Computed values

Calculations on the etch step (*Si)SiCl3 + HCl(g) → *SiH + SiCl4(g) (HCl breaking the last Si-Si back bond; once the site has reacted with 2 Cl2; Ge in place of one of the site's Si neighbours) on Si(100)-(2×1), with one Cl on each dimer atom (1.18 nm² cell) with HSE06-D3(BJ)//r2SCAN+rVV10 with a ωB97M-V cluster correction (remark: r2SCAN+rVV10 missed its lab check on barriers; a barrierless path may exist; a higher saddle may lie on the way; a lower path may exist; includes the strain of a crowded layer; other bonds change too; the saddle covers only a later part of the step) yield an activation barrier (from the start of the path) of 1.52 eV and a transition-state energy (relative to the separated reactants) of 0.29 eV.

Calculations on the gas-phase reaction SbMe2(iPr) → SbMe2 + iPr with a collision-limit estimate on ωB97M(2)//PBE0-D3(BJ) (remark: not checked against measurements) yield a log10 of an upper bound on the high-pressure rate constant in s⁻¹ (200 °C) of -5.8, a log10 of an upper bound on the high-pressure rate constant in s⁻¹ (300 °C) of -1.3 and a log10 of an upper bound on the high-pressure rate constant in s⁻¹ (400 °C) of 1.8.

Calculations on the gas-phase dissociative electron attachment e⁻ + mmp → CH3OCH2C(O)CH3⁻ + CH3 (parent molecule: 1-methoxy-2-methyl-2-propoxyl radical) with ωB97M-V//ωB97X-D3(BJ) (remark: not checked against measurements) yield a thermochemical threshold energy at 0 K of 0.91 eV.

With r2SCAN meta-GGA, we obtain for an O atom (bonded to 2 Ga and 1 Zn; to 1 In, 2 Ga and 1 Zn without the defect; 2.98 Å from the defect) at interstitial H (charge -1; as a hydroxyl; nearest metals Ga at 2.3 Å, Zn at 2.4 Å, Zn at 2.5 Å, Zn at 2.6 Å and Zn at 2.6 Å) in amorphous 1:3:6 indium-gallium-zinc oxide (remark: such values missed their lab check; a learned potential made the glass; metals trap two of the electrons, and in HSE06 such forms are almost never as stable as charge +1; includes a lasting rearrangement of the glass) a quadrupole coupling C_Q of ¹⁷O of 3.17 MHz and a field-gradient asymmetry η of 0.56.

Calculations on the hydrolytic cleavage in water, aided by HF, of the silicon–fluorine bond of fluorinated SiO2 modeled as a Si(OSiH3)3–F cluster (microsolvated by 3 extra waters, 1 mol/L etchant, associative route) with r2SCAN-D4/SMD//B3LYP-D4 (remark: this method missed its lab check) yield a Gibbs energy of the reactant complex relative to the separated reactants (25 °C) of 21.4 kJ/mol, a Gibbs energy of the intermediate relative to the separated reactants (adduct, 25 °C) of 57.7 kJ/mol, a Gibbs energy of the second transition state relative to the separated reactants (Si-F breaks, 25 °C) of 73.3 kJ/mol and a Gibbs energy of the product complex relative to the separated reactants (25 °C) of 38.4 kJ/mol.

Calculations on the initial uptake of tricarbonyl(2,3-dimethylbutadiene)ruthenium after the inhibitor acetylacetone (enol) (100 Pa; a full layer wherever it stays) on bare TiN(100) versus amorphous Si3N4 with 4.3 NH2 and 4.3 NH per nm² (precursor at 10 Pa) with transition-state theory on rev-vdW-DF2//r2SCAN+rVV10 (no better than guessing on published processes) (remark: this method missed its lab check on sticking probabilities; first steps on ideal surfaces, not a film's selectivity; one patch of a glass that a learned potential made; the slab has a lower form; this approach missed its lab check on selectivity; uptake on TiN(100) may be too low) yield a log10 of the uptake rate on TiN(100) over that on Si3N4 (150 °C) of -32.8, a log10 of the uptake rate on TiN(100) over that on Si3N4 (250 °C) of -27.0 and a log10 of the uptake rate on TiN(100) over that on Si3N4 (350 °C) of -23.0.

With r2SCAN meta-GGA, we obtain for interstitial F in amorphous In-Ga oxide (In:Ga = 2:1) (at a site where it rests at charge -1 as a fluoride ion, with F bonded to Ga at 1.98 Å, In at 2.30 Å, Fermi level at the conduction band minimum, against ½F2) (remark: a learned potential made the glass; not checked against measurements; one site in one model) a formation energy (charge -1) of -2.89 eV.

With HSE06 ΔSCF, we obtain for an O atom (bonded to 2 Si at 1.61 to 1.62 Å with an angle of 137°; 4.0 Å from the defect's centre; 2.1 Å into the amorphous SiO2 from the SiO2/HfO2 interface nearest the channel's upper face) at interstitial H (charge -1; 2.2 Å into the amorphous SiO2 from the Si0.75Ge0.25/SiO2 interface at the channel's upper face) in a stack of HfO2/SiO2 on strained Si0.75Ge0.25(001) lattice-matched in plane to Si (remark: atoms' shifts narrowly missed their lab check; one small model of the interface; the alloy is an ordered stand-in; includes a wider rearrangement of the stack; atoms move off their sites) a core-level O 1s binding-energy shift (relative to the same atom without the defect) of -0.12 eV.

Calculations on an O atom (bonded to 2 Ga and 1 Zn; 2.44 Å from the defect) at interstitial H (charge +1; as a hydroxyl; nearest metals Ga at 2.4 Å, Zn at 2.5 Å, Zn at 2.8 Å, Zn at 2.9 Å and Zn at 2.9 Å) in amorphous 1:3:2 indium-gallium-zinc oxide with r2SCAN meta-GGA (remark: such values missed their lab check; a learned potential made the glass) yield a quadrupole coupling C_Q of ¹⁷O of 5.28 MHz and a field-gradient asymmetry η of 0.18.

With r2SCAN with HSE06 band edges, we obtain for interstitial Al in C in Fd-3m (remark: a lower state may be missing; not converged with the cell's size) a zero phonon line (electron capture at charge 0) of 2.73 eV, a relaxation energy (electron capture at charge 0) of 0.31 eV, a mean phonon energy (electron capture at charge 0) of 89 meV, a lower bound on the Huang Rhys factor (electron capture at charge 0) of 3.5, a classical barrier to nonradiative capture (electron capture at charge 0) of 4.71 eV and an emission width at 300 K (electron capture at charge 0) of 0.41 eV.

Calculations on oxygen vacancy (V_O) close to the interface between amorphous Al2O3 and amorphous InGa3Zn2O8 (0.3 Å deep in a-InGa3Zn2O8 from interface 1, bonded to 1 Al, 1 Ga and 1 Zn, for E_F at the valence band edge of a-InGa3Zn2O8 and O2 molecules as the reservoir) with HISS (remark: one site in one model; not checked against measurements) yield a formation energy (charge 0) of 3.60 eV.

With rev-vdW-DF2 on r2SCAN+rVV10 geometries, we obtain for Fe adatom on a free-standing InSe monolayer containing a single top-layer Se vacancy (remark: not checked against measurements; leaving the opening costs more) a barrier to pass through the sheet from where it lands (from above) of 0.88 eV, a barrier to pass through the sheet from where it lands (from below) of 0.49 eV and a barrier to pass through the sheet from its deepest site of 1.96 eV.